DFT results

Q: What does OFR2 give for trigonal Cd6S5Se (space group P3m1, No. 156)?
A: The enthalpy of formation is -0.7 eV atom⁻¹.

Q: What does SCAN give for tetragonal GaNaTe2 (space group I-42d, No. 122)?
A: The enthalpy of formation is -0.6 eV atom⁻¹.

Q: What does DFT (PBEsol) give for trigonal ordered Mo0.5W0.5SeTe (space group P3m1, No. 156) (remark: doubtful: it includes the strain energy of another functional's geometry)?
A: The enthalpy of formation is -0.3 eV atom⁻¹.

Task: estimate the r²SCAN+D3(BJ)-ATM result for trigonal ordered Hf0.8Ti0.2S1.2Se0.8 (space group P3m1, No. 156).
Answer: enthalpy of formation -1.7 eV atom⁻¹

Q: What does RPA@r²SCAN give for trigonal TiNb2SiC4 (space group P3m1, No. 156)?
A: The enthalpy of formation is 0.0 eV atom⁻¹.

Q: What does DFT (PBEsol) give for cubic ordered Mg0.75Cd0.25 (space group Pm-3m, No. 221)?
A: The enthalpy of formation is -0.1 eV atom⁻¹.
When CdMg3 (P63/mmc) is measured, the formation enthalpy is -22.6 kJ/mol (298 K).

Task: estimate the HSE06 hybrid DFT result for monoclinic Al3Rh2Ti (space group Pm, No. 6).
Answer: enthalpy of formation -0.8 eV atom⁻¹

Q: What does r²SCAN+rVV10 give for tetragonal Ni3Ta8C (space group P422, No. 89)?
A: The enthalpy of formation is -0.2 eV atom⁻¹.

Q: What does TM give for rhombohedral CsCP (space group R3m, No. 160)?
A: The enthalpy of formation is 0.5 eV atom⁻¹.

Task: estimate the MACE-MPA-0 (machine-learned potential) result for tetragonal GaZnTaSi (space group I-4m2, No. 119).
Answer: enthalpy of formation -0.1 eV atom⁻¹

Q: What does optB88-vdW give for monoclinic W2VS4 (space group C2/m, No. 12) (remark: doubtful: it includes the strain energy of another functional's geometry)?
A: The enthalpy of formation is -0.8 eV atom⁻¹.

Task: estimate the TM result for Al4N2PAs (space group Pmm2).
Answer: enthalpy of formation -0.6 eV atom⁻¹

Q: What does r²SCAN+D3(BJ)-ATM give for rhombohedral TaZr3C2N2 (space group R-3m, No. 166)?
A: The enthalpy of formation is -1.5 eV atom⁻¹.

Q: What does HSE06 hybrid DFT give for YScCS (space group P63mc)?
A: The enthalpy of formation is -1.5 eV atom⁻¹.

Task: estimate the OFR2 result for SnGe9 (space group Cm) (remark: doubtful: it includes the strain energy of another functional's geometry).
Answer: enthalpy of formation 0.0 eV atom⁻¹

Task: estimate the HSE06 hybrid DFT result for monoclinic SnZnCu2SeTe3 (space group Cm, No. 8).
Answer: enthalpy of formation -0.4 eV atom⁻¹

Task: estimate the DFT-LDA result for monoclinic Mg4PAsI2 (space group P2/m, No. 10).
Answer: enthalpy of formation -0.9 eV atom⁻¹

Q: What does SevenNet-0 (machine-learned potential) give for orthorhombic ordered In0.5Ga1.5PBi (space group Amm2, No. 38) (remark: doubtful: it relaxed to a cell whose proportions differ from the given one's by over 8%)?
A: The enthalpy of formation is -0.1 eV atom⁻¹.

Q: What does RPA@r²SCAN give for cubic InHgI (space group F-43m, No. 216)?
A: The enthalpy of formation is -0.3 eV atom⁻¹.

Task: estimate the DFT-LDA result for RbCuSe (space group I4/mmm) (remark: doubtful: it includes the strain energy of another functional's geometry).
Answer: enthalpy of formation -0.6 eV atom⁻¹

Q: What does DFT (PBEsol) give for tetragonal SnAg5Sb (space group P4/mmm, No. 123)?
A: The enthalpy of formation is 0.1 eV atom⁻¹.

Q: What does MS-PBEl give for trigonal Pb2Ir4Cu3 (space group P-3m1, No. 164)?
A: The enthalpy of formation is 0.5 eV atom⁻¹.

Task: estimate the r2SCAN meta-GGA result for Cs2SF4Cl2 (space group I4/m).
Answer: enthalpy of formation -1.9 eV atom⁻¹

Task: estimate the r²SCAN+D3(BJ) result for monoclinic ordered Li2Te0.5Se0.5S2 (space group C2/m, No. 12) (remark: doubtful: it includes the strain energy of another functional's geometry).
Answer: enthalpy of formation -0.8 eV atom⁻¹